Simulation summary

Task: estimate the PBEsol0 result for ordered CdTe0.5Se0.5 in P-4m2 (remark: doubtful: it includes the strain energy of another functional's geometry).
Answer: energy of mixing from CdTe and CdSe in the F-43m structure 15.28 meV/atom